We ran rSCAN on SiGe [Pmma] (remark: doubtful: it includes the strain energy of another functional's geometry) and found that its total energy with respect to the P4322-ordered phase is -0.240 meV atom⁻¹.